Q: What does DFT-r2SCAN give for Mn at the coincidence interface of Ir(111) with Ta-terminated WC-type TaN(0001) (most stable site, one solute atom per 1.02 nm², matched at 16:13 surface cells, rotated by 13.9°, TaN strained by 2.7% and 2.7%) (remark: an idealized interface, with no sites tried inside the TaN)?
A: The shortest Mn-Ir distance from the solute is 2.66 Å, the net Bader charge of the Mn solute is 1.01 e, the Hirshfeld magnetic moment of the manganese solute is 3.58 Bohr magnetons and the Voronoi volume V_V of solute Mn is 14.5 Å3.